InAl7N8 [Cm], interstitial K, an ordered alloy, with the pure elements as reservoirs by r²SCAN with HSE06 band edges (remark: a lower state may be missing; not checked against measurements) → formation energy with Fermi level in mid gap 7.39 eV, most stable charge with Fermi level in mid gap 1 e
fluorite cerium(IV) oxide, Pd in an interstitial position (Pd_i), atoms exchanged with reservoirs of the pure elements by rev-vdW-DF2 with HSE06 band edges (remark: a lower state may be missing; not checked against measurements) → formation energy with Fermi level in mid gap 3.06 eV, most stable charge with Fermi level in mid gap 2 e